We ran r2SCAN+rVV10 on SnZnLiSbO$_6$ (R3) and found that its shear modulus is 95 GPa and its Young's modulus is 241 GPa. We ran r2SCAN on HfLuSr$_3$O$_5$N (Cc) and found that its shear modulus is 58 GPa and its Young's modulus is 147 GPa. When Cu$_{12}$Co (Im-3) is calculated with PBEsol, the shear modulus is 38 GPa and the Young's modulus is 105 GPa. We ran r2SCAN on Mo$_2$FeNiSr$_2$Ba$_2$O$_{12}$ (Pmmm) and found that its shear modulus is 76 GPa and its Young's modulus is 195 GPa.